First-principles data

r2SCAN gives cubic InI [Fm-3m, #225] a magnetic moment of 0.00 μB per atom. r²SCAN+rVV10 gives tetragonal Pt2CuZn [I4/mmm, #139] a magnetic moment of 0.00 μB per atom.